Computed values

Q: What does r²SCAN+D3(BJ)+SOC give for BeCd4Te5(100) (space group Imm2) (8.9 Å film) (remark: doubtful: it includes the strain energy of another functional's geometry)?
A: The E_surf is 0.36 J m⁻².

Q: What does BEEF-vdW give for Sn2Ge7C3 (space group Cm)?
A: The DOS near EF (about ±0.4 eV) is 0.068 states/eV per atom.

Q: What does N12 give for InCu3O2(110) (space group Cmce) (9.2 Å film)?
A: The ionization energy is 4.47 eV.

Q: What does BEEF-vdW give for a neutral vacant La site (Vac_{La}) (12-fold site) in La2Pd5Si2 (space group P4/mmm) (36-atom cell)?
A: The DOS near EF (about ±0.4 eV) is 0.535 states/eV per atom.

Q: What does hybrid DFT (HSE06) give for a neutral Ru vacancy in RuCuZn2 (space group C2/m) (36-atom cell)?
A: The DOS near EF (about ±0.4 eV) is 0.340 states/eV per atom.

Q: What does hybrid DFT (HSE06) give for Ag2TeI4 (space group I4/m)?
A: The calculated minimum direct energy gap is 2.506 eV.

Task: estimate the r²SCAN+SOC result for MoWRh6Al4 (space group I4/mmm).
Answer: average volume per atom 13.6 Å³ per atom

Task: estimate the hybrid DFT (HSE06) result for neutral Ti on the Cr site (Ti_{Cr}) (site 1 of 2) in NiCr2TiO6 (space group R3) (40-atom cell).
Answer: calculated maximum gap around the Fermi energy 2.664 eV, calculated HOMO-LUMO gap 0.628 eV, net magnetic moment of the simulation cell (spin only) 14 μB and maximum local spin moment 2.916 μB

Q: What does DFT (r2SCAN) give for Ca2AgCu2 (space group C2/c)?
A: The shortest interatomic contact is 2.443 Å.

Task: estimate the vdW-DF2 result for Ge9C (space group Imm2).
Answer: DOS near EF (about ±0.2 eV) 0.054 states/eV per atom

Task: estimate the hybrid DFT (HSE06) result for a Ga substitutional on Al (Ga_{Al}) (site 3 of 3) in Sr2Au3AgAl4 (space group C222) (1 in 12).
Answer: DOS near EF (about ±0.4 eV) 0.397 states/eV per atom

Q: What does hybrid DFT (HSE06) give for neutral interstitial H (H_{i}) in Pt4S4Se3Te (space group P3m1) (36-atom cell)?
A: The DOS near EF (about ±0.4 eV) is 0.181 states/eV per atom.

Task: estimate the HISS+SOC result for Cd4S3Te(010) (space group Cm) (6.4 Å film).
Answer: ionization energy 6.50 eV

Task: estimate the DFT (PBEsol) result for Zr2TeSe (space group Pmc21).
Answer: polycrystalline shear wave velocity 2.578 km/s and Debye temperature ΘD from the average sound velocity 306.0 K

Q: What does hybrid DFT (HSE06) give for Pb2CdSnTe4 (space group R3m)?
A: The average volume per atom is 32.2 Å³ per atom.

Task: estimate the DFT (LDA) result for the (110) surface of Mo5Ag (space group C2/m) (7.7 Å film) (remark: doubtful: it includes the strain energy of another functional's geometry).
Answer: E_surf 2.87 J m⁻²

Q: What does hybrid DFT (HSE06) give for FeRhCu2(100) (space group I-4m2) (7.3 Å film)?
A: The net spin moment is 1.03 Bohr magnetons per atom.

Q: What does HSEsol give for Tl2HgBr4(100) (space group C2/m) (11.8 Å film)?
A: The ionization energy is 6.42 eV.

Q: What does DFT (PBEsol) give for a neutral Bi vacancy in MgZr6Bi2 (space group P31m) (27-atom cell, from the pure elements)?
A: The formation enthalpy is 3.44 eV.

Q: What does GAM give for a neutral P vacancy in PNO (space group I212121) (48-atom cell, from the pure elements) (remark: doubtful: it includes the strain energy of another functional's geometry)?
A: The formation enthalpy is 8.20 eV.

Task: estimate the SOGGA result for Cr5Ir(110) (space group P4/mmm) (8.0 Å film) (remark: doubtful).
Answer: DOS near EF (about ±0.2 eV) 1.177 states/eV per atom, spin polarisation near the Fermi level 20.62 % and maximum local spin moment 1.700 μB

Q: What does BLYP+D3 give for a neutral vacant Ga site (Vac_{Ga}) in CdGa2SiO6 (space group P-3m1) (40-atom cell)?
A: The net magnetic moment of the simulation cell (spin only) is 3 μB and the maximum local spin moment is 0.730 μB.

Task: estimate the hybrid DFT (HSE06) result for Ba2TaAs3 (space group Cmcm).
Answer: DOS near EF (about ±0.4 eV) 0.222 states/eV per atom

Task: estimate the DFT (r2SCAN) result for In3Al2PSb4(11-20) (space group R3m) (8.8 Å film).
Answer: calculated minimum direct energy gap 1.319 eV

Q: What does DFT (PBEsol) give for Zr4Pt2Pd2AlGa3 (space group Imm2)?
A: The heat of formation is -0.88 eV atom⁻¹.

Task: estimate the DFT (LDA) result for a neutral vacant Al site (Vac_{Al}) (site 2 of 3) in Ga3Al4BN8 (space group Cm) (32-atom cell).
Answer: net magnetic moment of the simulation cell (spin only) 1.001 μB and maximum local spin moment 0.280 μB

Task: estimate the vdW-DF2 result for ScZr2Zn6(10-10) (space group P6/mmm) (6.4 Å film) (remark: doubtful: it includes the strain energy of another functional's geometry).
Answer: E_surf 1.14 J m⁻²

Task: estimate the DFT (r2SCAN) result for an O substitutional on N (O_{N}) (site 6 of 6) in Hf4Zr3CN6 (space group Cm) (1 in 18).
Answer: lattice parameter a 5.597 Å, b 3.233 Å, unit-cell edge length c 18.59 Å, average of the 6 shortest interatomic distances from the doping site 2.374 Å and volume change per atom 0.122 %

Task: estimate the MS-PBEl result for Zr3AlN (space group Cmcm).
Answer: average volume per atom 17.6 Å³ per atom

Task: estimate the DFT (r2SCAN) result for a Se substitutional on S (Se_{S}) (3-fold site) in Tl2Cu2ZrS4 (space group P-1) (1 in 12).
Answer: energy of substitution 0.33 eV

Task: estimate the r²SCAN-L result for a (110)-oriented surface of thallium hexafluorogermanate (Tl2GeF6) (space group Fm-3m) (12.0 Å film).
Answer: electron affinity χ 2.76 eV

Task: estimate the DFT (PBEsol) result for Rh3Zn2Sb (space group P-3m1).
Answer: DOS near EF (about ±0.2 eV) 0.552 states/eV per atom